When body-centered tetragonal carbon is calculated with HSE06 hybrid DFT, the computed largest spacing between adjacent energy levels near the Fermi level is 3.473 eV and the computed energy separation between the highest filled and lowest empty states is 3.473 eV. Experiment gives C (phase not stated) a band gap of 5.51 eV (0 K, indirect).
When a nanosheet of WMo2S3Se3 (No. 8) (2 layers) is calculated with optB88-vdW (remark: doubtful), the ionization potential is 5.6 eV.
We ran DFT (PBE) on ordered Mg0.25Cd0.5Zn0.25O (No. 38) and found that its K_0 is 98 GPa.
When ordered Ge1.5Si1.5N4 (No. 166) is calculated with DFT (PBE), the Debye characteristic temperature from elastic data is 963.0 K.
We ran DFT (PBEsol) on the (010) face of Pb3HgSeTe3 (No. 38) (6.1 Å film) and found that its ionization potential is 4.5 eV.
When the (100) face of HfO2 (hafnium oxide) (No. 137) (12.4 Å film) is calculated with HSE06@PBE, the ionization potential is 6.6 eV.
We ran DFT (PBEsol) on the (001) face of Na2LiNi3O6 (No. 2) (6.2 Å film) and found that its ionization potential is 3.4 eV.
We ran PET-OMat-S (machine-learned potential) on PdBiSb (P-1) and found that its volume per atom is 25 Å^3/atom.
When Zr3Pd4Si2 (P-62m) is calculated with DFT (PBEsol), the volume per atom is 17 Å^3/atom.
We ran r2SCAN meta-GGA on substitutional P on the S site (P_S) in spinel nickel cobalt sulfide (6.25% P) and found that its a-axis length is 9.288 Å, its avg. dopant–NN distance (4 neighbors) is 2.224 Å and its per-atom volume change ΔV/V_0 is -0.136 %.
We ran DFT (PBEsol) on substitutional Se on the As site (Se_As) (next to 2 Ga and 2 In) in In2GaAs3 (No. 119) (1 in 15) and found that its a-axis length is 4.218 Å, its unit-cell parameter c is 17.97 Å, its avg. dopant–NN distance (4 neighbors) is 2.666 Å and its per-atom volume change ΔV/V_0 is 1.164 %.
We ran RPBE on CaF2-type nickel disilicide and found that its density of states within about 0.2 eV of the Fermi energy is 0.288 states/eV per atom and its average v_F is 6.750 10⁵ m/s.